DFT results

[r2SCAN molecular dynamics] initially clean Mo(100) with 1.3 S atoms added per nm², recoil ejection of Mo from the surface, kick along the outward normal to the Mo atom, which has 9 Mo-Mo and 1 Mo-S bonds to the surface and lies 1.42 Å below the highest atom, 0.79 nm² cell at 0 K, one trajectory after a recoil of 7.485 eV: E_⊥(Mo) at t = 14.84 fs = 6.21 eV, E_⊥(Mo) at t = 28.18 fs = 4.85 eV, E_⊥(Mo) at t = 46.5 fs = 3.51 eV, E_⊥(Mo) at t = 67.99 fs = 2.47 eV, E_⊥(Mo) at t = 93.04 fs = 1.66 eV, E_⊥(Mo) at t = 122.77 fs = 1.07 eV